Task: estimate the a fit to the RPA's screening (on r2SCAN's bands) result for alpha-SrAl2O4.
Answer: screening wavenumber 1.37 Å⁻¹

Q: What does r²SCAN give for Ba2Cu2CoO2S2 [I4/mmm, No. 139]?
A: The density ρ is 5.95 g/cc, the ΔE vs. competing phases is 90 meV/atom and the atomisation energy per atom is 4.67 eV per atom.

Task: estimate the r²SCAN result for the (105) surface of BaMg2O3 [Immm].
Answer: surface formation energy 1.12 J/m2

Task: estimate the r²SCAN result for Y2Rh2Ga [Immm].
Answer: net magnetization 0.00 Bohr magnetons per atom